Simulation summary

| Compound | System | Functional | Remark | Shortest Mg(adsorbate)-Ti(surface) bond length [angstrom] |
|---|---|---|---|---|
| MgCp2 adsorbed on bare TiN(111), ending in Ti | adsorbed as the whole molecule, 1.08 per square nanometre | rev-vdW-DF2 | partly dissociated, with a bond stretched by over 18%; at best metastable, as a reacted form is lower in r2SCAN+rVV10 | 2.71 |